{"compound": "rhombohedral Rb3Ce3NpS8", "space_group": "R-3m, No. 166", "method": "r2SCAN+rVV10", "field gradient Vzz (Rb) [×10²¹ V/m²]": -5.13, "field gradient's asymmetry (Rb)": 0.31, "quadrupole coupling size (Rb) [MHz]": 16.6, "highest NQR line (Rb) [MHz]": 8.41}
{"compound": "orthorhombic FrRb2F3", "space_group": "Immm, No. 71", "method": "r2SCAN meta-GGA", "electron density of states mass [m_e]": 0.42, "effective density of conduction states at 300 K [per cm³]": 6.8e+18, "distance to the next conduction band [eV]": 1.80, "hole mass [m_e]": 1.5, "hole density of states mass [m_e]": 11, "effective density of valence states at 300 K [per cm³]": 8.7e+20}
{"compound": "ThRhSiH", "space_group": "P4/nmm", "method": "r2SCAN meta-GGA", "field gradient Vzz (Th) [×10²¹ V/m²]": -1.52, "field gradient's asymmetry (Th)": 0.00, "quadrupole coupling size (Th) [MHz]": 114, "highest NQR line (Th) [MHz]": 34.3, "field gradient Vzz (Rh) [×10²¹ V/m²]": -4.29, "field gradient's asymmetry (Rh)": 0.00}
{"compound": "cubic Ba2FeScO6", "space_group": "Fm-3m, No. 225", "method": "r2SCAN+U", "net magnetic moment [μB per atom]": 0.00}
{"compound": "monoclinic NpZrN2Te", "space_group": "P21/m, No. 11", "method": "HSE06 hybrid DFT", "calculated least direct gap [eV]": 1.55}
{"compound": "Nb2GaC MAX phase", "space_group": "P63/mmc, No. 194", "method": "r2SCAN meta-GGA", "resistivity times mean free path along worst axis [×10⁻¹⁶ Ω m²]": 26.5}
{"compound": "Ir2ZnB", "space_group": "Cmcm", "method": "r2SCAN meta-GGA", "bulk modulus [GPa]": 249}
{"compound": "tetragonal FePd2Cu", "space_group": "I4/mmm, No. 139", "method": "r2SCAN meta-GGA", "volume [Å³ per atom]": 13.5}
{"compound": "rhombohedral Rb2CoPu3O12", "space_group": "R-3m, No. 166", "method": "r2SCAN meta-GGA", "magnetisation [T]": 0.12}
{"compound": "rhombohedral CeYSe2", "space_group": "R-3m, No. 166", "method": "r2SCAN+rVV10", "volume [Å³ per atom]": 25.3}
{"compound": "orthorhombic La2Ag3Zn", "space_group": "Pmm2, No. 25", "method": "r2SCAN meta-GGA", "bulk modulus [GPa]": 59}
{"compound": "tetragonal Pd4PtAu3", "space_group": "I4/mmm, No. 139", "method": "r2SCAN meta-GGA", "colour CIELAB (L*)": 83, "colour CIELAB (a*)": 0.00, "colour CIELAB (b*)": 5, "colour CIELAB (C*)": 5}